{"compound": "baddeleyite-type hafnium dioxide", "system": "Al–W complex (Al(Hf)–W(Hf)), charge -1, spin 1, about C1 symmetry, nucleus: W with 7 O at 2.04 to 2.20 Å, part of the defect and with the most spin", "method": "hybrid DFT (HSE06)", "remark": "transition-metal guests' couplings missed their lab check; much of the isotropic part may be the PAW potential's error; the PAW potential made test molecules' isotropic parts too large; the orbital term is left out, and may be large; the isotropic part lacks core polarization; in a test radical the isotropic part was over 25% off the all-electron value", "¹⁸³W hyperfine tensor principal value of smallest magnitude [MHz]": -162, "principal ¹⁸³W hyperfine coupling constant (second largest in magnitude) [MHz]": -180, "largest-magnitude ¹⁸³W HFC principal component [MHz]": -200}